We ran r2SCAN on Ta6CoAl2 [#189] and found that its density of states at the Fermi energy including spin-orbit interaction is 0.49 per eV per atom and its spin-orbit-corrected cohesive energy E_coh is 6.54 eV atom⁻¹.

When Y8CP3Se3 [R-3m] is calculated with r2SCAN, the plasma frequency ω_p is 3.10 eV, the r.m.s. Fermi speed is 4.65 ×10⁵ m/s, the ρ_0λ product is 26.2 ×10⁻¹⁶ Ω m², the plasma frequency along the direction where it is lowest is 2.47 eV, the ħω_p (max) is 3.37 eV and the resistivity × MFP along the best axis is 22.4 ×10⁻¹⁶ Ω m².